First-principles data

With DFT (PBEsol), we obtain for HgPbSSe [P3m1, trigonal] a bulk modulus B of 49 GPa. With MACE-MPA-0 (machine-learned potential), we obtain for AlGaNP [R3m, rhombohedral] a bulk modulus B of 88 GPa. With SevenNet-0+D3(BJ) (machine-learned potential), we obtain for Mg2GeSe4 [Fd-3m, cubic] a bulk modulus B of 65 GPa. Calculations on Mo2Ti3Nb4 [P-3m1, trigonal] with PET-OMAD-S (machine-learned potential) yield a bulk modulus B of 150 GPa. With DFT (PBEsol), we obtain for AuZnCa2N [P4/mmm, tetragonal] a bulk modulus B of 72 GPa. Calculations on RhRuYAs2 [I-4m2, tetragonal] with DFT (PBEsol) yield a bulk modulus B of 149 GPa. With MACE-MPA-0 (machine-learned potential), we obtain for InGaAlP3 [Cc] a bulk modulus B of 83 GPa. With DFT (PBEsol), we obtain for BeCdPH [P3m1, trigonal] a bulk modulus B of 68 GPa. Calculations on Zn2HgCd5Se8 [P3m1, trigonal] with DFT (PBEsol) yield a bulk modulus B of 54 GPa. With PET-MAD-S 1.6 (machine-learned potential), we obtain for Fr2NaGaCl6 [Fm-3m] a bulk modulus B of 26 GPa. Calculations on fcc palladium with PET-OMAD-S (machine-learned potential) yield a bulk modulus B of 206 GPa. In the lab, it shows a bulk modulus of 182 GPa (293 K). With DFT (PBEsol), we obtain for RhPtMo2 [Pmm2, orthorhombic] a bulk modulus B of 302 GPa. With HISS+SOC, we obtain for Na2Li4PSb [Pmm2] a bulk modulus B of 25 GPa. With MACE-MPA-0 (machine-learned potential), we obtain for NiLiPd6Pt4 [I4/mmm, tetragonal] a bulk modulus B of 168 GPa. With PET-MAD-S 1.6 (machine-learned potential), we obtain for Cd2MgSTe2 [P3m1, trigonal] a bulk modulus B of 42 GPa. Calculations on HgCa3F8 [Pm-3m, cubic] with DFT (PBEsol) yield a bulk modulus B of 90 GPa. With MACE-MPA-0 (machine-learned potential), we obtain for Ru2NbTa3 [Amm2, orthorhombic] a bulk modulus B of 263 GPa. With DFT-LDA, we obtain for RhPtSi [F-43m] a bulk modulus B of 251 GPa. Calculations on ZnAg5 [P-6m2, hexagonal] with DFT (PBEsol) yield a bulk modulus B of 115 GPa. Calculations on HfCuIn [P63mc] with hybrid DFT (HSE06) yield a bulk modulus B of 110 GPa. Calculations on NiVTi2 [P4/mmm, tetragonal] with PET-OMat-S (machine-learned potential) yield a bulk modulus B of 140 GPa. Calculations on LiInS2 [P3m1] with PET-MAD-S 1.6 (machine-learned potential) yield a bulk modulus B of 52 GPa. Calculations on Mo2Ta5 [I4/mmm, tetragonal] with DFT (PBEsol) yield a bulk modulus B of 226 GPa. With MACE-MPA-0+D3(BJ) (machine-learned potential), we obtain for MgSeO4 (magnesium selenate) [I-4, tetragonal] a bulk modulus B of 10 GPa. Calculations on Al4TiSnO10 [Amm2] with MACE-MPA-0 (machine-learned potential) yield a bulk modulus B of 175 GPa. With DFT (PBEsol), we obtain for V3P [Pm-3n, cubic] a bulk modulus B of 231 GPa. With hybrid DFT (HSE06), we obtain for ZnAu2CdBa [F222, orthorhombic] a bulk modulus B of 54 GPa. With DFT (PBEsol), we obtain for MoTiCN [P4mm, tetragonal] a bulk modulus B of 318 GPa. With DFT (PBEsol), we obtain for Al8CdMgSr2 [Immm, orthorhombic] a bulk modulus B of 47 GPa. Calculations on NiIrSi [P4_2/mmc, tetragonal] with DFT-LDA yield a bulk modulus B of 245 GPa. With DFT (PBEsol), we obtain for Nb2ScLuO8 [Cm, monoclinic] a bulk modulus B of 157 GPa. With MACE-MPA-0 (machine-learned potential), we obtain for NbMnRu2 [P4/mmm] a bulk modulus B of 240 GPa.